Q: What does r²SCAN give for N on Si's site with added H near the interface of Si3N4 on Si(001) (2.1 Å into the Si from interface 1) (remark: one site in one model; includes a wider rearrangement of the stack; not checked against measurements)?
A: The binding energy (positive if bound) relative to a free H atom (charge +1 before and after) is 2.25 eV, the binding energy (positive if bound) relative to a free H atom (charge 0 before and after) is 3.49 eV, the binding energy (positive if bound) relative to a free H atom (charge -2 before and after) is 2.22 eV, the binding energy (positive if bound) relative to a free H atom (Fermi level at the VBM of Si) is 3.20 eV, the binding energy (positive if bound) relative to a free H atom (Fermi level at mid-gap of Si) is 3.49 eV and the binding energy (positive if bound) relative to a free H atom (Fermi level at the CBM of Si) is 3.42 eV.

Task: estimate the r²SCAN+rVV10//rev-vdW-DF2 result for the reaction MoCp2Cl2* + H* → MoCp2Cl* + HCl* on Mo(110) precovered with 11.4 H per nm² (supercell area of 1.75 nm²) (remark: the same calculation in rev-vdW-DF2 missed its lab check on clean surfaces' barriers; a lower path, on which other bonds change too, may exist; the clean surface was searched harder than the layer; only an estimate, as no saddle converged; it binds differently on the clean surface; the clean surface's cell may differ in width; the clean surface's value is doubtful).
Answer: energy of the transition state less that on the clean surface, both relative to the gas 1.12 eV

Task: estimate the transition-state theory on rev-vdW-DF2//r²SCAN+rVV10 result for the etch step (*NH)(*O)SiF2 + HF(g) + NH3(g) → (*NH)SiF3 + *OH + NH3(g) (HF breaking the Si-O back bond, with NH3 as the proton's relay; once the site has reacted with 1 HF) on amorphous Si2N2O with surface concentrations [NH2] = 1.7 nm⁻², [OH] = 3.4 nm⁻² and [NH] = 3.4 nm⁻² (at the Si whose 1.62 Å bond ruptures, initially bound to F at 1.58 and 1.60 Å, O at 1.62 Å and N at 1.68 Å, lateral cell area 1.18 nm²) (remark: r2SCAN+rVV10 missed its lab check on barriers; a higher saddle may lie on the way; a proton is already shared or passed in the adsorbed state; its edge-sharing tetrahedra may be unusually reactive; one patch of a glass that a learned potential made; one site of one small amorphous model; the surface is metastable, as it has a lower form).
Answer: log10 of the rate constant of crossing the barrier in s⁻¹ (from the adsorbed state, 25 °C) -18.2, log10 of the rate constant of crossing the barrier in s⁻¹ (from the adsorbed state, 250 °C) -5.6 and log10 of the rate constant of crossing the barrier in s⁻¹ (from the adsorbed state, 600 °C) 1.1

Task: estimate the ωB97M(2) with measured sublimation enthalpies and rev-vdW-DF2's formation energy of the solid result for the reaction Ti(N(CH3)2)4(g) + 6 Al(CH3)2Cl(g) + 5/2 H2(g) → Al3Ti(s) + 3 Al(CH3)Cl2(g) + 4 CH3NCH2(g) + 9 CH4(g) (remark: the same calculation in ωB97M-V missed its lab check).
Answer: reaction enthalpy at 298 K -0.46 eV

Task: estimate the G0W0@ωB97X-D3(BJ)//ωB97X-D3(BJ) result for gaseous GaCl3(OMe2) (name: trichloro(dimethyl ether)gallium) (remark: not checked against measurements).
Answer: binding energy of occupied level 2 (counted from the highest, with levels of like energy grouped) 11.6 eV, binding energy of occupied level 3 (counted from the highest, with levels of like energy grouped) 11.9 eV, binding energy of occupied level 4 (counted from the highest, with levels of like energy grouped) 12.5 eV, binding energy of occupied level 5 (counted from the highest, with levels of like energy grouped) 13.0 eV, binding energy of occupied level 6 (counted from the highest, with levels of like energy grouped) 13.1 eV and binding energy of occupied level 7 (counted from the highest, with levels of like energy grouped) 14.1 eV

Task: estimate the PBEsol ΔSCF on r²SCAN+rVV10 geometries result for a surface Ru atom (bonded to 9 Ru, and to Br and Ti of the adsorbate; 1.2 Å below the adsorbate-free surface's top heavy atom) beside intact adsorbed TiBr4 on O(2×2)/Ru(0001) surface with hcp-site O at 1/4 ML coverage (θ = 0.99 nm⁻²) (remark: its lab check passed, but had no case like this; partly dissociated, with a bond stretched by over 18%; at best metastable, as a reacted form is lower; a bond of the surface opens).
Answer: core-level Ru 3d5/2 binding energy (from the Fermi level, calibrated to one measured line) 279.79 eV and core-level Ru 3d5/2 binding-energy shift (relative to the substrate's own line) -0.20 eV

Q: What does rev-vdW-DF2//r²SCAN+rVV10 give for the reaction O-H* + Fe(iPr-amd)2 → O-Fe(iPr-amd)* + HiPr-amd (first ligand exchange; iPr-amd = N,N'-diisopropylacetamidinato) on α-cristobalite SiO2(101) with single silanols (one OH per surface Si) at 4.9 per nm² (1.63 nm² supercell) (remark: r2SCAN+rVV10 missed its lab check on barriers)?
A: The activation barrier (from the adsorbed state) is 0.20 eV, the transition-state energy (relative to the separated reactants) is -0.85 eV, the reverse barrier (from the adsorbed products) is 0.94 eV and the overall barrier (largest rise from any state to a later one, desorption included) is 1.45 eV.

Task: estimate the HSE06 at r²SCAN's lattice result for C on As's site next to a vacancy of As in zinc-blende GaAs (space group F-43m) (charge 0, C1 symmetry).
Answer: mean distance from C to 3 Ga neighbours (for the defect's C, 64-site cell, one k-point) 2.029 Å

Task: estimate the DFT-LDA result for an α-In2Se3-type monolayer of Ga2SeTe2 (Te-Ga-Se-Ga-Te from the bottom) (in a form that is polar, but stacked as AbBaC, on the polar form's lattice) (remark: not checked against measurements; the gap closes away from the polar form, so it's sensitive to the k-mesh).
Answer: energy relative to the polar form 26.21 meV per 5-atom cell

Q: What does GGA-PBEsol give for the band of the symmetric C-H stretch of CH2 bonded to two C (one mode per cell) at the reacting site after the step O-H* + Ru(EtCp)2 → O-Ru(EtCp)* + EtCpH on hydroxyl-terminated α-Al2O3(0001) (15.3 μ-OH/nm²) (1.4 nm² surface cell) (remark: not checked against measurements; the product may have lower forms)?
A: The infrared intensity (per cell, field normal to the surface) is 2.2 km/mol.

Q: What does r²SCAN with semicore states give for an In atom (bonded to 5 O at 2.06 to 2.18 Å) in indium zinc oxide (amorphous, 5 In per 1 Zn) (quenched, defect-free, sample ID 5) (remark: such values missed their lab check, which had only other elements; a learned potential made the glass)?
A: The quadrupole coupling C_Q of ¹¹⁵In is 340 MHz.

Task: estimate the ωB97M-V//ωB97X-D3(BJ) result for gaseous CH2FI (name: fluoroiodomethane).
Answer: I 5p share of the extra electron's orbital in the fragmented anion 97 % and root-mean-square radius of the extra electron's orbital in the fragmented anion 1.6 Å

Task: estimate the rev-vdW-DF2 result for inward hopping of B atoms at the RuAl(110) surface with Al/Ru termination (boron coverage 1.3 nm⁻², from the most favorable site on the surface to the most favorable one at most 2.15 Å beneath it) (remark: not checked against measurements).
Answer: overall barrier (without zero-point energy) 0.79 eV, zero-point correction to the barrier -0.01 eV and rate prefactor (300 °C) 5.3e+12 s⁻¹

Task: estimate the r²SCAN+rVV10 result for the short-circuited Rh/o-Hf0.5Zr0.5O2/Rh heterostructure (polar Pca2_1 phase, all layers (111)-oriented) (6 cation planes thick, ordered alloy, fcc Rh strained to fit the film, abrupt single-domain model, polarization counted from cubic fluorite, with 1/2 N added for each outermost cation at its top interface, polarized away from the top interface, planes counted from the interface that the polarization points away from) (remark: not checked against measurements).
Answer: density of states at the Fermi level in cation plane 1 0.028 per eV per cation, density of states at the Fermi level in cation plane 2 0.0015 per eV per cation, density of states at the Fermi level in cation plane 3 9.7e-05 per eV per cation, density of states at the Fermi level in cation plane 4 0.00017 per eV per cation, density of states at the Fermi level in cation plane 5 0.0040 per eV per cation and density of states at the Fermi level in cation plane 6 0.065 per eV per cation

Q: What does LAK on r²SCAN geometries give for an O atom (bonded to 3 In and 1 Ga; 3.79 Å from the defect) at an O vacancy with one H 3.1 Å away (charge -1; as H on metal; the missing O was bonded to 4 In; the metals nearest to the vacant site are In at 1.7 Å, In at 1.9 Å, In at 2.2 Å, In at 3.1 Å and In at 3.7 Å) in amorphous mixed oxide of indium, gallium and zinc in the atomic proportions 10:1:1 (remark: such values missed their lab check; a learned potential made the glass; it may ionize in a larger cell; metals trap two of the electrons, and in HSE06 such forms are almost never as stable as charge +1)?
A: The quadrupole coupling C_Q of ¹⁷O is -1.95 MHz.

Task: estimate the r²SCAN result for substitutional Pd on the Si site at the 30° Shockley partial dislocation in Si (space group Fd-3m) (Burgers vector 1/6⟨112⟩, line along ⟨110⟩, glide plane (111), core structure: glide set, with its core atoms paired along the line, one defect per 15.4 Å of line).
Answer: distance from Pd to its nearest atom (at the core, charge 0) 2.36 Å, Löwdin charge of Pd (at the core, charge 0) 0.33 e, distance of its best site from the core's centre (charge 0) 1.9 Å and excess Voronoi volume of its best site in the clean core (charge 0) 8.2 %